{"formula": "Fe₂Pt₂Ni₃", "sg": "C2/m", "case": "(100) face, 12.2 Å thick layer", "xc": "BEEF-vdW", "density of states within about 0.2 eV of the Fermi level [states/eV per atom]": 0.949, "spin polarisation near the Fermi level [%]": -67.30, "largest spin moment on one atom [μB]": 3.036}
{"formula": "PdPt3Ge2", "sg": "Pmc21", "case": "(110) surface, 9.9 Å film", "xc": "PBEsol", "density of states within about 0.2 eV of the Fermi level [states/eV per atom]": 0.368}
{"formula": "Hf₃Si₂", "sg": "P4/mbm", "case": "(101) face, 4.8 Å thick layer", "xc": "GAM", "density of states within about 0.2 eV of the Fermi level [states/eV per atom]": 0.932}
{"formula": "PtPd5GeSi2", "sg": "Amm2", "case": "(010) surface, 5.6 Å film", "xc": "HSE12s", "density of states within about 0.2 eV of the Fermi level [states/eV per atom]": 0.173}
{"formula": "L21 VNi₂Ga", "case": "(110) face, 6.1 Å thick layer", "xc": "HSE06", "density of states within about 0.2 eV of the Fermi level [states/eV per atom]": 0.619}
{"formula": "MgRuNiAl", "sg": "F4̄3m", "case": "(110) face, 12.6 Å thick layer", "xc": "HSE12", "remark": "doubtful", "density of states within about 0.2 eV of the Fermi level [states/eV per atom]": 0.307}
{"formula": "Ru₂Al₃", "sg": "I4/mmm", "case": "(110) face, 6.5 Å thick layer", "xc": "LDA", "density of states within about 0.2 eV of the Fermi level [states/eV per atom]": 0.577}
{"formula": "CaPdAuGa₂", "sg": "P4/nmm", "xc": "r2SCAN", "density of states within about 0.2 eV of the Fermi level [states/eV per atom]": 0.435}
{"formula": "Hf₄C₃", "sg": "R3̄m", "case": "(112̄0) face, 4.9 Å thick layer", "xc": "HSE06", "density of states within about 0.2 eV of the Fermi level [states/eV per atom]": 0.426}
{"formula": "MnP-type IrSi", "xc": "r2SCAN", "density of states within about 0.2 eV of the Fermi level [states/eV per atom]": 0.410}
{"formula": "Mg2NiAg", "sg": "Fm-3m", "case": "(110) surface, 11.1 Å film", "xc": "r2SCAN", "density of states within about 0.2 eV of the Fermi level [states/eV per atom]": 0.430}
{"formula": "Zr₆C₂N", "case": "thin (101)-oriented layer, thickness ≈ 10 Å, indexed as {301} in the underlying tetragonal cell, Ge substituted for the outermost C", "xc": "PBEsol", "density of states within about 0.2 eV of the Fermi level [states/eV per atom]": 0.926}
{"formula": "Ni₃Sb", "sg": "I4/mmm", "case": "(100) face, 7.3 Å thick layer", "xc": "PBEsol", "density of states within about 0.2 eV of the Fermi level [states/eV per atom]": 1.333}
{"formula": "Cu₂Sn₃", "sg": "R3̄c", "case": "(0001) face, 7.9 Å thick layer", "xc": "PBEsol", "remark": "doubtful", "density of states within about 0.2 eV of the Fermi level [states/eV per atom]": 0.625}
{"formula": "Mg₂Ag₃In", "sg": "Cmmm", "case": "(010) face, 13.9 Å thick layer", "xc": "HSE06", "density of states within about 0.2 eV of the Fermi level [states/eV per atom]": 0.277}
{"formula": "NbNi4", "sg": "Imma", "case": "(001) surface, 12.2 Å film", "xc": "PBEsol", "density of states within about 0.2 eV of the Fermi level [states/eV per atom]": 0.781}
{"formula": "TaMoS₂Se₂", "sg": "Pmc2₁", "case": "ultrathin sheet, 1 monolayer", "xc": "rVV10", "density of states within about 0.2 eV of the Fermi level [states/eV per atom]": 0.561}
{"formula": "Ti6Pb2O", "sg": "P-3m1", "case": "(10-10) surface, 15.4 Å film", "xc": "HSE06", "density of states within about 0.2 eV of the Fermi level [states/eV per atom]": 0.625}
{"formula": "Sc2In3", "sg": "P4/m", "case": "(100) surface, 3.5 Å film", "xc": "LDA", "remark": "doubtful", "density of states within about 0.2 eV of the Fermi level [states/eV per atom]": 1.143}
{"formula": "Co₂Si₃", "case": "thin (0001)-oriented layer, ca. 9 Å thick, outermost silicon exchanged for germanium", "xc": "r2SCAN-L", "density of states within about 0.2 eV of the Fermi level [states/eV per atom]": 0.719}
{"formula": "LaCo₂Zn₅", "case": "thin (010)-oriented layer, ~7 Å thick, indexed on the ordered crystal's axes, outermost Zn replaced by Cd", "xc": "PBEsol", "density of states within about 0.2 eV of the Fermi level [states/eV per atom]": 0.631}
{"formula": "RuPt3", "sg": "P4/mmm", "case": "(110) surface, 9.7 Å film", "xc": "r2SCAN+SOC", "remark": "doubtful", "density of states within about 0.2 eV of the Fermi level [states/eV per atom]": 1.198}
{"formula": "Pd3Ni4", "sg": "R3m", "xc": "PBEsol", "density of states within about 0.2 eV of the Fermi level [states/eV per atom]": 1.627, "spin polarisation near the Fermi level [%]": -71.35, "largest spin moment on one atom [μB]": 0.846}
{"formula": "Ti₃Nb", "sg": "Amm2", "xc": "vdW-DF-cx", "density of states within about 0.2 eV of the Fermi level [states/eV per atom]": 1.660, "mean Fermi velocity [10⁵ m/s]": 2.551}